DFT results

* cesium hexafluoroniobate (CsNbF6) [R-3], under uniaxial strain of -1.5% in the [0001] direction: DFT (PBEsol) (remark: doubtful) lowest optical phonon frequency at Γ (imaginary shown as negative) 35.27 cm^-1
* KMgAs [P4/nmm], -1.5% (100) biaxial strain: PET-OMAD-S (machine-learned potential) lowest optical phonon frequency at Γ (imaginary shown as negative) 101.3 cm^-1
* tetragonal strontium stannate [I4/mcm]: DFT (PBE) lowest optical phonon frequency at Γ (imaginary shown as negative) -90.86 cm^-1, one-third of the trace of the high-frequency dielectric tensor 4.520, n_∞ (orientational average) 2.126
* B20 cobalt monogermanide, at a pressure of 15 GPa: r2SCAN meta-GGA lowest optical phonon frequency at Γ (imaginary shown as negative) 162.0 cm^-1